Calculated properties

| Compound | Space group | System | Method | Remark | Result |
|---|---|---|---|---|---|
| RbCs2P | Fm-3m, No. 225 | - | MACE-MPA-0+D3(BJ) (machine-learned potential) | without LO-TO splitting | highest optical phonon frequency at Γ 126 1/cm |
| Ag2AuIn | P4/mmm | - | DFT (LDA) | - | volume per atom 17.3 Å³/atom |
| Y3Ru2Pt | P4/mmm, No. 123 | on the lattice of Y3Ru2Ni | DFT-PBEsol | - | electrical resistivity at 300 K 6.8 μΩ-cm |
| Al2C | P-3m1 | - | HISS | - | calculated electronic band gap 0.00 eV |